Task: estimate the PBEsol on r²SCAN geometries result for the model's only W atom bonded to 13 W in the electrode in a stack of amorphous SiO2 layer between (110)-oriented tungsten electrodes with an additional 1.8 oxygen atoms per square nanometre (remark: atoms' shifts narrowly missed their lab check; one small model of the interface; the stack has a lower, rebuilt form).
Answer: W 4f ΔBE (initial state, ref. mean line inside the electrode) 0.02 eV

Q: What does PBEsol on r²SCAN geometries give for the model's only W atom bonded to seven W and two O in the electrode in a stack of orthorhombic Hf0.5Zr0.5O2 between W(001) electrodes (remark: atoms' shifts narrowly missed their lab check; one small model of the interface)?
A: The W 4f ΔBE (initial state, ref. mean line inside the electrode) is 0.41 eV.

Q: What does PBEsol on r²SCAN geometries give for the model's only W atom bonded to nine W and two O in the electrode in a stack of amorphous HfO2 between W(110) electrodes with 6.2 more O per nm² (remark: atoms' shifts narrowly missed their lab check; one small model of the interface; the stack has a lower, rebuilt form)?
A: The W 4f ΔBE (initial state, ref. mean line inside the electrode) is 0.27 eV.